Calculated properties

Crystal; Space group; Method; net magnetic moment μ [μB per atom]
Cs3CeF6; Fm-3m; r2SCAN; 0.10